Simulation summary

With RPBE ΔSCF on r²SCAN+rVV10 geometries, we obtain for a Pt atom (in C3H9Pt; bonded to 3 C, and to 4 Al of the surface) of reacted Pt(MeCp)Me3 (split into C3H9Pt (on Al) and C6H7 (on Al)) on bare Al(111) (coverage 0.91 per nm²) (remark: not checked against measurements; other products may be lower; less sure for a transition metal in a compound) a core-level Pt 4f7/2 binding-energy shift (relative to Pt bonded to 8 C in gaseous Pt(MeCp)Me3, after adding the adsorbate-free surface's work function) of -2.06 eV.